Computed values

TaMn2B4(015) slab in Immm, #71 by DFT (r2SCAN) => surface formation energy 2.70 J m-2
Ti5CN4 in R-3m, (10-110) surface by DFT (r2SCAN) (remark: on (1 0 −1 10), N next to Ti, H to N) => r2SCAN dissociative adsorption energy of NH3 (adjacent fragments) 0.16 eV
InWO4 in Cmmm by DFT (r2SCAN) => bulk modulus B_0 214 GPa
LuTa3O9(102) slab in P21/m, #11 by r2SCAN+rVV10 => surface formation energy 1.30 J m-2
YNiPb in Pnma, #62 by DFT (r2SCAN) (remark: another defect is cheaper) => minimum swap energy ΔE_swap over pairs of unlike atoms 1.82 eV
V4C in I41/amd, #141, neon interstitial (Ne(i)) by DFT (r2SCAN) => binding energy of an extra neon atom to the host lattice -5.61 eV, ΔV_rel(Ne_i) 9.6 Å³, M_tot(host cell + one Ne atom) − M_tot(host cell) 0.00 μB
Pt3Bi4Te2 in C2/m, #12 by r2SCAN+D4 => shear modulus G 19 GPa, Young's modulus (Y) 50 GPa
UCo3 in R-3m, #166 by DFT (r2SCAN) => shear modulus G 27 GPa, Young's modulus (Y) 76 GPa
β-Ca3N2 by DFT (r2SCAN) => shear modulus G 41 GPa, Young's modulus (Y) 105 GPa
Fe3Pt4 in I4/mmm, #139 by DFT (r2SCAN) => mean energy for a set of vacant lattice sites 1.39 eV
Ta4Ni2N in Fd-3m, (311) surface, no spin by DFT (r2SCAN) => surface formation energy 3.09 J m-2
La4P3Se in Cmmm, #65 by r2SCAN+rVV10 => volume 27.7 Å^3/atom
Ca2Pd3Au4(001) slab in Fmmm, #69 by RPA, on RPBE's structures => adsorption energy of CO in the random phase approximation -0.31 eV
La2IrGa in P21/m, (100) surface by r2SCAN+rVV10 => surface formation energy 0.98 J m-2
YRu2Ge2 in I4/mmm, (103) surface, slab: large by RPBE => RPBE-calculated oxygen adsorption energy ΔE_O* -0.823 eV
Cu6ZnO8 in Fm-3m, #225 by DFT (r2SCAN) => shear modulus G 36 GPa, Young's modulus (Y) 99 GPa